LAK on r²SCAN geometries gives an O atom (bonded to 3 In and 1 Ga; 3.99 Å from the defect) at interstitial H (charge -1; as a hydroxyl; nearest metals Ga at 2.4 Å, In at 2.5 Å, In at 2.7 Å, In at 2.9 Å and In at 3.1 Å) in amorphous InGaZnO4 (remark: such values missed their lab check; a learned potential made the glass; metals trap two of the electrons, and in HSE06 such forms are almost never as stable as charge +1; includes a lasting rearrangement of the glass) a quadrupole coupling C_Q of ¹⁷O of 2.49 MHz.